{"formula": "tetragonal LaWN₂", "sg": "P4/mmm", "xc": "HSEsol+SOC", "computed electronic band gap [eV]": 0.00}
{"formula": "tetragonal ordered AlAs₀.₅Sb₀.₅", "sg": "P4̄m2", "case": "uniaxial [110] strain of -1.5%", "xc": "DFT-LDA", "computed electronic band gap [eV]": 0.58}